rev-vdW-DF2 gives H2O adsorbed on Rh(111) with an O precoverage of 11.9 nm⁻² (1.01 nm² of surface per periodic cell) a closest O(ads)–Rh(surf) contact of 2.23 angstrom and an intramolecular O–H bond length of the adsorbed species of 0.98 angstrom.